crystal & space group & method & surface energy γ [J/m2] \\
\hline
tetragonal Nb$_2$Mo (116) & I4/mmm & r2SCAN & 2.83 \\
D024 ZrPd$_3$ (10$\bar{1}$0) & - & r2SCAN & 1.92 \\
orthorhombic Mg$_6$Cu$_2$In (010) & Immm & r2SCAN & 0.73 \\
orthorhombic MgZn$_2$S$_3$ (132) & Fdd2 & r2SCAN & 0.59 \\
rhombohedral Fe$_3$GaAl (10$\bar{1}$1) & R$\bar{3}$m & r2SCAN & 1.80 \\
monoclinic LuIn$_7$Se$_{20}$ (20$\bar{1}$) & Cm & r²SCAN+rVV10 & 0.18 \\
orthorhombic TaRuB (311) & Pmma & r2SCAN & 2.84 \\
cubic Y$_3$Tl (211) & Pm$\bar{3}$m & r2SCAN & 1.08 \\